Computed values

formula, case, method, remark, result
iron cluster (n = 5) on a graphene support, lowest heaped or upright form, r2SCAN+rVV10, -, "minimum Fe–Fe distance within the cluster 2.31 Å; shortest bond length to surface C 2.38 Å; Bader charge transfer from the cluster to the support (positive when the cluster loses electrons) 0.82 e; net Hirshfeld spin moment of the cluster 16.6 Bohr magnetons; adhesion energy of the cluster to the support, without cluster relaxation energy (positive = attractive) 1.29 eV"
Fe5 cluster adsorbed on clean TiN(100), lowest heaped or upright form, r2SCAN+rVV10, its magnetic state differs between methods, "minimum Fe–Fe distance within the cluster 2.39 Å; shortest bond length to surface N 1.93 Å; Bader charge transfer from the cluster to the support (positive when the cluster loses electrons) 0.28 e; net Hirshfeld spin moment of the cluster 15.7 Bohr magnetons; adhesion energy of the cluster to the support, without cluster relaxation energy (positive = attractive) 7.07 eV"